DFT-HSE06 gives a pair made of a N atom occupying an O lattice site and a La atom occupying a Zr lattice site in ordered Hf$_{0.5}$Zr$_{0.5}$O$_{2}$ in Pc, no. 7 (polar orthorhombic phase, Hf and Zr in alternate (001) planes, charge +1, spin 1/2, on the O site with 2 Hf and 2 Zr at a mean 2.19 Å, about C1 symmetry, nucleus: Zr with 6 O at 1.97 to 2.25 Å and 1 N at 2.17 Å, 2.17 Å from the atom with the most spin) (remark: the isotropic part lacks core polarization) an anisotropic component (A∥ − A$_{iso}$)/2 of the ⁹¹Zr hyperfine tensor of 0.38 MHz.
DFT-HSE06 gives a pair made of the O vacancy and a Mg atom occupying a Zr lattice site in baddeleyite (ZrO$_{2}$) (charge +1, spin 1/2, on the O site with 3 Zr at a mean 2.09 Å, about C1 symmetry, nucleus: Zr with 7 O at 2.04 to 2.28 Å, 4.64 Å from the atom with the most spin) (remark: this charge is never the stable one; the isotropic part lacks core polarization) an anisotropic component (A∥ − A$_{iso}$)/2 of the ⁹¹Zr hyperfine tensor of -1.04 MHz.
PBEsol on HSE06 geometries gives a pair made of a Zr atom occupying a Hf lattice site and an Y atom occupying a Hf lattice site in m-HfO$_{2}$ (charge +1, spin 1, about C1 symmetry, nucleus: Zr with 7 O at 2.00 to 2.27 Å, part of the defect, 3.65 Å from the atom with the most spin) (remark: the isotropic part lacks core polarization) an anisotropic component (A∥ − A$_{iso}$)/2 of the ⁹¹Zr hyperfine tensor of -0.05 MHz.
DFT-HSE06 predicts that F on O's site next to F on O's site in ZrSiO4 in I41/amd (charge +1, spin 1/2, about C2 symmetry, nucleus: Zr with 6 O at 2.14 to 2.33 Å and 2 F at 2.32 Å, with the most spin) (remark: hardly checked against measurements for such a metal; this charge is never the stable one; the orbital term is left out, and may be large; the isotropic part lacks core polarization) has an anisotropic component (A∥ − A$_{iso}$)/2 of the ⁹¹Zr hyperfine tensor of 27.3 MHz.
PBEsol on HSE06 geometries gives a pair made of a Zr atom occupying an Al lattice site and a Ti atom occupying an Al lattice site in wurtzite AlN in P6$_{3}$mc, no. 186 (charge +1, spin 1/2, about Cs symmetry, nucleus: Zr with 5 N at 2.03 to 2.87 Å, part of the defect, 3.12 Å from the atom with the most spin) (remark: hardly checked against measurements for such a metal; the isotropic part lacks core polarization) an anisotropic component (A∥ − A$_{iso}$)/2 of the ⁹¹Zr hyperfine tensor of -3.53 MHz.
DFT-HSE06 gives a pair made of a Zr atom occupying a Si lattice site and a Zr atom occupying a Si lattice site in α-quartz SiO$_{2}$ (charge +1, spin 1/2, about C1 symmetry, nucleus: Zr with 4 O at 1.91 to 2.10 Å, part of the defect, 2.1 Å from the atom with the most spin) (remark: the isotropic part lacks core polarization) an anisotropic component (A∥ − A$_{iso}$)/2 of the ⁹¹Zr hyperfine tensor of -4.52 MHz.